DFT results

crystal  space group  system  theory  remark  result
VCuAg₂Te₄  P4̄2m  -  PBEsol  -  atomic volume 28.4 Å3/atom
CuAg₂SbSe₄  I4̄2m  -  PBEsol  -  elastic tensor component C33 75.44 GPa; elastic tensor component C44 21.05 GPa; Hill-averaged Poisson ratio 0.392; polycrystalline longitudinal sound velocity 3.619 km/s; speed of sound (shear waves, polycrystal) 1.525 km/s; Debye temperature derived from elastic moduli 175.6 K
In₅N₃P₂  Cm  substitutional Pb on the In site (site 3 of 5), substitution level 1/15  BEEF-vdW  -  energy of substitution 1.24 eV
Co4CuSe8  F-43m  -  r2SCAN  -  calculated energy band gap 0.00 eV
MnYBaS₄  P2₁/m  neutral Y-on-Mn antisite, supercell size: 28 atoms, reference: pure elements  SevenNet-l3i5 (machine-learned potential)  -  defect formation energy -2.09 eV
WMgSe₄  P2/c  -  PET-OMAD-S (machine-learned potential)  -  Debye temperature derived from elastic moduli 199.4 K
lanthanum cuprate  Cmce  substitutional Ir on the Cu site, substitution level 1/4  r2SCAN  -  a 5.405 angstrom; b-axis length 12.88 angstrom; cell length c 5.656 angstrom; average of the 4 shortest interatomic distances from the doping site 2.040 angstrom; volume change per atom 3.335 %
PbHg₃Te₄  Pm3̄m  -  PBEsol  -  formation energy from the elements -0.10 eV atom⁻¹
Y₂La₂Ge₂O  I4/mmm  -  PBEsol  -  formation energy from the elements -1.47 eV atom⁻¹
Sn₃Ge₂Se₁₀  P3̄m1  -  rVV10  -  DOS within ~0.4 eV of EF 0.348 states/eV per atom
PbCoIrO₆  P312  -  vdW-DF2  doubtful: the cells may be in different spin or electronic states, so their differences needn't come from the stated change  DOS within ~0.4 eV of EF 0.648 states/eV per atom
Sn₂SrRb₂Se₄  C2/m  -  HISS  -  electron band mass 0.33 m_0
ErPd2In  Fm-3m  neutral Pd vacancy, 32-atom cell  PBEsol  doubtful: the run may have ended in a false, metastable or unconverged electronic or spin state  DOS within ~0.4 eV of EF 1.773 states/eV per atom
Pd4Te  Fdd2  (010) surface, 9.9 Å film  PBEsol  -  mean NN distance 2.645 angstrom; film thickness t from the outermost nuclear positions 8.850 angstrom; separation of the closest pair of atoms 2.617 angstrom
Ru₃V₂Zr  P4/mmm  -  PBEsol  -  DOS within ~0.2 eV of EF 0.945 states/eV per atom
iridium oxide  Pa3̄  substitutional P on the O site, substitution level 1/16  SevenNet-l3i5 (machine-learned potential)  -  energy of substitution 1.94 eV
CoHfAs  Pnma  neutral Co vacancy, 24-atom supercell  HSE06  -  DOS within ~0.4 eV of EF 0.284 states/eV per atom
Ca2BiSbO6  R3  neutral Bi interstitial, 40-atom cell, from the pure elements  r2SCAN  -  defect formation energy 5.13 eV
GaFe₅V₄  P4/mmm  (110) slab, 4.0-Å-thick slab  PBEsol  doubtful  mean NN distance 2.296 angstrom; film thickness t from the outermost nuclear positions 2.857 angstrom; separation of the closest pair of atoms 2.249 angstrom
CuRuCaSi₂  I4̄m2  (100) slab, 6.0-Å-thick slab  r2SCAN  -  DOS within ~0.2 eV of EF 0.468 states/eV per atom
AlZn₃Ag₁₂  P4/mmm  -  r²SCAN-L  -  DOS within ~0.4 eV of EF 0.294 states/eV per atom
CaY2Au3  P4/mmm  Ni substituting for Au (14-fold site), 1 in 12  r2SCAN  -  energy of substitution 1.43 eV
Mo₂W₃GeSi₉  Fmm2  neutral Ge-on-W antisite (next to 3 Ge and 7 Si), 45-atom supercell  HSE12s  -  DOS within ~0.4 eV of EF 0.159 states/eV per atom
Hf3Ta2S2Se8  Cm  -  MS-PBEl  -  DOS within ~0.4 eV of EF 0.290 states/eV per atom
BaRhIrSn2  I-4m2  (100) surface, 8.9 Å film  rMS-RPBEl  -  calculated energy band gap 0.00 eV
wurtz-stannite CdCu₂SiS₄  -  substitutional Rh on the Cu site, substitution level 1/8  SOGGA11  doubtful: it includes the strain energy of another functional's geometry  energy of substitution 1.69 eV
CuSrGe  P4/nmm  substitutional Li on the Cu site, substitution level 1/8  PBEsol  -  DOS within ~0.4 eV of EF 0.510 states/eV per atom
Bi₂Sb₃GaTe₉  Cm  2D sheet, thickness of 2 layers  PBEsol+D3  doubtful  ionization energy 4.82 eV
CoFeLaAsN  Cmc2₁  -  optPBE-vdW  doubtful: it includes the strain energy of another functional's geometry  energy relative to the composition-weighted average of LaCo₂AsN and LaFe₂AsN in their Cmcm forms 7.187 meV/atom
SnYMg₂N  P4/mmm  neutral Y vacancy, supercell size: 30 atoms, reference: pure elements  r²SCAN+SOC  -  defect formation energy 4.70 eV
Al₃Ga₄P₃As₄  R3m  -  PBEsol  -  formation energy from the elements -0.40 eV atom⁻¹
NiMnSe₃S  Cm  -  PET-OMat-S (machine-learned potential)  doubtful: it includes the strain energy of another functional's geometry  formation energy from the elements -0.36 eV atom⁻¹